Simulation summary

DFT-PBE gives intermetallic CaMnCo₁₀ in P6/mmm a computed band gap of 0.0 eV.